According to r2SCAN, Ta2W3Mo2 (space group #166) has an electric field gradient Vzz at Ta of 2.71 ×10²¹ V/m², a Ta quadrupolar asymmetry parameter ηQ of 0.00, a Ta quadrupolar coupling magnitude of 207 MHz, a frequency of the uppermost Ta NQR line of 44.5 MHz, an electric field gradient Vzz at Mo of 0.33 ×10²¹ V/m² and a Mo quadrupolar asymmetry parameter ηQ of 0.00.